Formula, Space group, Functional, Result
Mg(ClO4)2·4H2O, C2/m, GW (G0W0@r²SCAN), theoretical band gap 9.78 eV
LiHB2O4, Pc, PBE, crystallographic density Dx 2.63 g cm⁻³; energy relative to competing phases 79 meV per atom; atomization energy per atom 5.70 eV atom⁻¹
CrF6Ni, Fm-3m, r²SCAN, heat of formation -2.54 eV atom⁻¹
NaLaCoWO6, P21, r²SCAN+U, crystallographic density Dx 6.86 g cm⁻³; energy relative to competing phases -10 meV per atom